We ran optB88-vdW//rev-vdW-DF2 on *CH2CCH + *O → *CHCCH + *OH on Ru(10-11) (remark: not checked against measurements) and found that its reaction energy with each species adsorbed separately is 0.23 eV.